Simulation summary

r²SCAN predicts that Cl substituting for Mo at the (211) twin boundary in C11b MoSi2 (substituting on the most open Mo site, one solute atom per 0.85 nm²) (remark: not checked against measurements) has an energy change on moving the solute from a substitutional site in bulk MoSi2 to the segregation site of -1.32 eV.
r²SCAN gives Cl substituting for Si at the coincidence interface of tetragonal MoSi2(110) with β-Si3N4(0001) (substituting for Si 0.6 Å from the interface plane, one solute atom per 0.53 nm², matched at 3:1 surface cells, rotated by 29.9°, Si3N4 strained by 3.1% and 2.8%) (remark: not checked against measurements; an idealized interface, with no sites tried inside the Si3N4) an energy change on moving the solute from a substitutional site in bulk MoSi2 to the segregation site of -3.39 eV.